DFT results

When Ti₃V₂CN₄ [R3m, rhombohedral] (at 9 GPa) is calculated with DFT-PBEsol, the volume change is -2.701 %.

We ran MACE-MPA-0 (machine-learned potential) on BaSrHfSnO₆ [P4/nmm, tetragonal] and found that its G_VRH is 90.68 GPa, its modulus of elasticity (Hill average) is 225.8 GPa, its maximum phonon frequency at Γ (simulation cell) is 788.5 cm⁻¹ and its energy relative to the ordered F-43m structure is 17.35 meV/atom.

We ran DFT-PBE on ordered Ge₁.₅Si₁.₅N₄ [C2, monoclinic] ((100) biaxial strain, ε = -1%) and found that its electron effective mass is 0.41 mₑ.

When Cs₃Cl₂Br [Immm, orthorhombic] (ε_[100] = -3.6%, uniaxial) is calculated with DFT-PBEsol, the E_strained − E_unstrained is 2.172 meV/atom and the uniaxial stress σ (positive in tension) is -0.417 GPa.

When a sheet of InSbTe3 (-2% uniaxial strain along a shortest lattice vector) is calculated with DFT-PBE (remark: doubtful: the cells may differ in a second way, such as a distortion that only some of them made, so their differences needn't come from the stated change), the mean nearest-neighbour (NN) spacing is 2.944 Å, the thickness t measured between outermost atomic centres is 7.223 Å, the shortest bond length from In to its first coordination sphere is 2.875 Å, the distance from In to its farthest first-shell neighbor is 3.810 Å and the in-plane transverse strain is 2.630 %.

When HfV₂O₆ [C2, monoclinic] is calculated with PET-OMat-S (machine-learned potential), the bulk modulus B is 9 GPa.

We ran PET-MAD-S 1.6 (machine-learned potential) on LiY2Zn8In [Pmmm] (remark: without LO-TO splitting) and found that its highest phonon wavenumber at q = 0 (without LO–TO splitting) is 328 cm⁻¹.

When Ta₂CrN₃ [Immm, orthorhombic] is calculated with r2SCAN+rVV10, the calculated E_gap is 0.00 eV.